Calculated properties

Task: estimate the DFT (r2SCAN) result for Cd3Po2S [Imm2].
Answer: volume 34 Å³ per atom

Q: What does rev-vdW-DF2 give for Th5Pb2O12 [I4/mmm]?
A: The volume is 16 Å³ per atom.